DFT results

When MgAlPSe (space group R3m) is calculated with HSE06 hybrid DFT, the heat of formation is -0.99 eV atom⁻¹.

We ran mBEEF on MgCdSi2Sb2As2 (space group C2) and found that its heat of formation is -0.14 eV atom⁻¹.

When YTeF (space group Cmcm) is calculated with SG4 (remark: doubtful: it includes the strain energy of another functional's geometry), the heat of formation is -2.54 eV atom⁻¹.

We ran MS-B86bl on FeTaTe3 (space group P21/m) (remark: doubtful: it includes the strain energy of another functional's geometry) and found that its heat of formation is -0.26 eV atom⁻¹.

When RbK3O2 (space group P-4m2) is calculated with optPBE-vdW, the heat of formation is -1.20 eV atom⁻¹.

When YAuZn2Ga (space group I-4m2) is calculated with SevenNet-l3i5 (machine-learned potential), the heat of formation is -0.47 eV atom⁻¹.

We ran HSE06 hybrid DFT on CuAgGa4As2S4 (space group C222) and found that its heat of formation is -0.57 eV atom⁻¹.

When MgZn2CdS2Se2 (space group Pm) is calculated with MS2 (remark: doubtful: it includes the strain energy of another functional's geometry), the heat of formation is -0.86 eV atom⁻¹.